Calculated properties

Within DFT (r2SCAN), monoclinic CuVO₃ (Cm) is found to have an electron effective mass for density of states calculations of 6.9 mₑ, a Nc at 300 K of 4.5e+20 cm^-3, a spacing of the two lowest CBs of 0.43 eV, a mh* of 2.9 mₑ, a density-of-states mass md* for holes of 4.6 mₑ and a Nv at 300 K of 2.5e+20 cm^-3.
Within r²SCAN+rVV10, monoclinic Ba₃Al₂P₄ (C2/c) is found to have an electron effective mass for density of states calculations of 1.6 mₑ, a Nc at 300 K of 5.2e+19 cm^-3, a spacing of the two lowest CBs of 0.03 eV, a mh* of 0.59 mₑ, a density-of-states mass md* for holes of 0.94 mₑ and a Nv at 300 K of 2.3e+19 cm^-3.